DFT results

Crystal, Symmetry, System, Functional, Remark, Vanadium-51 axial hyperfine parameter b (with A∥ = a + 2b) [MHz]
C, Fd-3m, "vanadium (V, which isn't a vacancy) on C's site, charge -1, spin 1, about Td symmetry, nucleus: V with 12 C at 1.82 to 2.57 Å, part of the defect and with the most spin", PBEsol on HSE06 geometries, "transition-metal guests' couplings missed their lab check; the orbital term is left out, and may be large", 0.00